DFT results

According to HSE06 on r2SCAN geometries, a Zn atom (bonded to 4 O; 3.66 Å from the defect) at interstitial H (charge -1; as a hydroxyl; nearest metals Ga at 2.5 Å, Zn at 2.7 Å, In at 2.8 Å, In at 3.1 Å and In at 3.1 Å) in reduced-density amorphous InGaZnO₄ (ρ = 4.75 g cm⁻³) (remark: such values missed their lab check; a learned potential made the glass; metals trap two of the electrons, and in HSE06 such forms are almost never as stable as charge +1; includes a lasting rearrangement of the glass; the sign means little, as η is near 1) has a quadrupole coupling C_Q of ⁶⁷Zn of -26.6 MHz.